{"compound": "sphalerite ZnTe", "system": "substitutional molybdenum impurity at the zinc site", "method": "HSE06 hybrid DFT", "shortest Mo–Te bond length, q = +2 [angstrom]": 2.63, "off-center displacement of Mo (charge state +2) [angstrom]": 0.11, "shortest Mo–Zn bond length, q = -1 [angstrom]": 2.69, "off-center displacement of Mo (charge state -1) [angstrom]": 2.54}